Computed values

| formula | space group | theory | theoretical band gap [eV] |
|---|---|---|---|
| LiHC2O2 | P-1 | HSE06 | 4.5 |